At the PBE0-D3(BJ)/SMD//B3LYP-D4 level, Zr–O bond cleavage in Zr(OH)3-OZr(OH)3 (a cluster model of ZrO2) by OH⁻ in aqueous solution (2 additional explicit water molecules, 1 M etchant, hydrolysis) (remark: this method missed its lab check; includes the metal's uptake of water; the metal may hold too few waters; forms with a further bridge, which can be much lower, were left out) shows a ΔG of the reactant complex vs. separated reactants (25 °C) of -72.4 kJ/mol, a Gibbs energy of the activated complex for zirconium–oxygen bond rupture minus that of the isolated reactants at 25 °C of -31.6 kJ/mol and a free energy of the product complex with respect to the isolated reactants at 25 °C of -47.7 kJ/mol. At the PBE0-D3(BJ)/SMD//B3LYP-D4 level, the aqueous cleavage of the Si-O bond of Si(OH)3-OAs(OH)2 (a cluster model of arsenic-doped oxide) by water (helped by NH3) (extra explicit waters: 3, etchant: 1 M, mechanism: associative) (remark: this method missed its lab check) shows a ΔG of the reactant complex vs. separated reactants (25 °C) of 0.1 kJ/mol, a G(TS1) − G(separated reactants) for Si–O bond formation with H transfer at 25 °C of 52.8 kJ/mol, a relative Gibbs energy of the intermediate adduct (25 °C, separated reactants taken as zero) of 35.7 kJ/mol, a Gibbs free energy of TS2 (Si–O bond cleavage) relative to the separated reactants at 25 °C of 49.9 kJ/mol and a free energy of the product complex with respect to the isolated reactants at 25 °C of 5.7 kJ/mol. According to ωB97M-V/SMD//B3LYP-D4, Si–Ge bond cleavage in Si(GeH3)(OH)2-GeH3 (a cluster model of SiGe) by OH⁻ in aqueous solution (extra explicit waters: 2, etchant: 1 M, mechanism: associative) (remark: this method missed its lab check) has a ΔG of the reactant complex vs. separated reactants (25 °C) of -24.0 kJ/mol, a Gibbs free energy change at 25 °C from the separated reactants to transition state 1 (Si-O bond-forming step) of 27.9 kJ/mol, a relative free energy ΔG of the adduct IM1 at 25 °C (separated reactants taken as zero) of -12.4 kJ/mol, a ΔG of the second intermediate vs. separated reactants (bond broken, new group bound to the center, 25 °C) of -51.7 kJ/mol, a TS3 free energy referenced to the free reactants (H transfer, 25 °C) of -38.1 kJ/mol and a free energy of the product complex with respect to the isolated reactants at 25 °C of -121.6 kJ/mol. At the r2SCAN-D4/SMD//B3LYP-D4 level, cleavage of the SiF2-Si back bond (the Si-Si bond) by water with NH3 as helper on an edge of a ten-atom Si cluster capped with H, representing a Si(100) face, in aqueous solution (extra explicit waters: 3, etchant: 1 M, mechanism: associative) (remark: this method missed its lab check) shows a ΔG of the reactant complex vs. separated reactants (25 °C) of 31.8 kJ/mol, a Gibbs free energy change at 25 °C from the separated reactants to transition state 1 (Si-O bond-forming step) of 32.0 kJ/mol, a relative free energy ΔG of the adduct IM1 at 25 °C (separated reactants taken as zero) of 13.7 kJ/mol, a relative Gibbs energy of TS2 (hydrogen transfer, 25 °C, separated reactants as zero) of 14.5 kJ/mol, a ΔG(IM2) relative to isolated reactants (adduct, T = 25 °C) of -20.4 kJ/mol and a Gibbs free energy of the Si–Si-cleavage TS3 relative to the free reactants at 25 °C of 9.1 kJ/mol. At the ωB97M-V/SMD//B3LYP-D4 level, the aqueous GaF2(H2O)-NHGa(OH)2(H2O) + HCl reaction (Ga–N cleavage, GaN cluster model) (via initial addition of the incoming ligand to the metal, 1 M etchant as a preformed complex, 3 added explicit waters) (remark: this method missed its lab check; includes the metal's uptake of water; the metal may hold too few waters; forms with a further bridge, which can be much lower, were left out) shows a ΔG of the reactant complex vs. separated reactants (25 °C) of -45.5 kJ/mol, a Gibbs free energy change at 25 °C from the separated reactants to transition state 1 (Ga-Cl bond-forming step) of -21.3 kJ/mol, a ΔG of the intermediate vs. separated reactants (bond intact, new ligand other than H2O on the metal, 25 °C) of -45.0 kJ/mol, a relative Gibbs energy of TS2 (Ga-N cleavage and H transfer, 25 °C, separated reactants = 0) of 12.5 kJ/mol and a free energy of the product complex with respect to the isolated reactants at 25 °C of -62.6 kJ/mol. According to LC-ωPBE-D3(BJ)/SMD//B3LYP-D4, the aqueous oxidation of the Ge-H bond of Ge(GeH3)3-H (a cluster model of germanium) by H2O2 with F⁻ (one-step oxidation mechanism, with 3 additional explicit waters, etchant as a preformed complex at 1 M) (remark: this method missed its lab check) has a ΔG of the reactant complex vs. separated reactants (25 °C) of 14.5 kJ/mol, a transition-state Gibbs free energy relative to separated reactants, Ge-O and H-O formation, Ge-H and O-O cleavage and H transfer at 25 °C of 179.1 kJ/mol and a free energy of the product complex with respect to the isolated reactants at 25 °C of -332.3 kJ/mol. At the PBE0-D3(BJ)/SMD//B3LYP-D4 level, the wet-etch step in which aqueous F⁻ breaks the Si-Ge bond of the SiGe cluster model SiH2(OH)-Ge(SiH3)3 (extra explicit waters: 3, etchant: 1 M, mechanism: associative) (remark: this method missed its lab check) shows a ΔG of the reactant complex vs. separated reactants (25 °C) of 17.9 kJ/mol, a Gibbs free energy change at 25 °C from the separated reactants to transition state 1 (Si-F bond-forming step) of 39.2 kJ/mol, a TS3 free energy referenced to the free reactants (H transfer, 25 °C) of 20.2 kJ/mol and a free energy of the product complex with respect to the isolated reactants at 25 °C of -20.6 kJ/mol. At the ωB97M-V/SMD//B3LYP-D4 level, Si–Ge bond cleavage in Si(GeH3)(OH)F-GeH3 (a cluster model of SiGe) by OH⁻ in aqueous solution (extra explicit waters: 3, etchant: 1 M, mechanism: associative) (remark: this method missed its lab check) shows a ΔG of the reactant complex vs. separated reactants (25 °C) of -21.1 kJ/mol, a free energy of TS1 with respect to the isolated reactants at 25 °C (Si–O formation with 2 H transfers) of 22.3 kJ/mol, a relative free energy ΔG of the adduct IM1 at 25 °C (separated reactants taken as zero) of -26.7 kJ/mol, a Gibbs free energy of TS2 (Si–Ge bond cleavage) relative to the separated reactants at 25 °C of -23.1 kJ/mol, a ΔG of the second intermediate vs. separated reactants (bond broken, new group bound to the center, 25 °C) of -47.3 kJ/mol and a TS3 free energy referenced to the free reactants (H transfer, 25 °C) of -39.8 kJ/mol.